Calculated properties

Crystal, System, Functional, Mean net Bader charge of Nb [e], Mean net Bader charge of Hf [e], Mean net Bader charge of Ca [e], Mean net Bader charge of O [e]
polar Pca2₁ phase of HfO2 with 6.25 cat.% Ca and 12.5 cat.% Nb, "zero pressure, one Hf26Nb4Ca2O64 SQS", r²SCAN+rVV10, 2.88, 2.73, 1.58, -1.34